DFT results

vacuum-separated ZrO₂ (100) slab containing 6 cation planes and constructed from the non-centrosymmetric orthorhombic structure (space group Pca2_1), polar axis c, 1×2 cell, bare, doped with 1 Si for Zr per 51 Å² cell, dopants in the outermost cation layer | LDA on r2SCAN+rVV10 geometries (remark: not checked against measurements) | solution energy (taking up α-cristobalite and giving off monoclinic ZrO2): -0.423 eV per Si | change on doping in the vacuum-level step (face near the dopants minus far face): 0.80 eV
substrate-free HfO₂ film 6 cation layers thick, cut parallel to the (1̄11) plane of the monoclinic P21/c crystal, bare, doped with 1 Si for Hf per 44 Å² cell, dopants in the second cation layer | PBEsol on r2SCAN+rVV10 geometries (remark: not checked against measurements) | solution energy (taking up α-cristobalite and giving off monoclinic HfO2): 1.844 eV per Si | change on doping in the vacuum-level step (face near the dopants minus far face): -0.09 eV
vacuum-separated Hf₀.₅Zr₀.₅O₂ (001) slab containing 6 cation planes and constructed from the non-centrosymmetric orthorhombic structure (space group Pca2_1), polar axis c, Hf and Zr in alternate planes, 1×2 cell, with 2 × (OH⁻ added on the positive face and H⁺ added on the negative face), doped with 1 Si for Hf per 53 Å² cell, dopants in the outermost cation layer at the polarization's negative face | PBEsol on r2SCAN+rVV10 geometries (remark: not checked against measurements; includes a lasting rearrangement of the host) | solution energy (taking up α-cristobalite and giving off monoclinic HfO2): -0.749 eV per Si